At the r2SCAN+U level, Ba3Co2RuO9 (space group Cm) shows a vibrational free energy (50 K) of 60 meV/atom, a vibrational free energy (100 K) of 58 meV/atom, a vibrational free energy (200 K) of 47 meV/atom, a vibrational free energy (298 K) of 28 meV/atom, a vibrational free energy (600 K) of -68 meV/atom and a vibrational free energy (1000 K) of -250 meV/atom.
At the r2SCAN+rVV10 level, berndtite (stannic sulfide) (space group P-3m1) shows a vibrational free energy (50 K) of 39 meV/atom, a vibrational free energy (100 K) of 36 meV/atom, a vibrational free energy (200 K) of 21 meV/atom, a vibrational free energy (298 K) of -5 meV/atom, a vibrational free energy (600 K) of -124 meV/atom and a vibrational free energy (1000 K) of -341 meV/atom.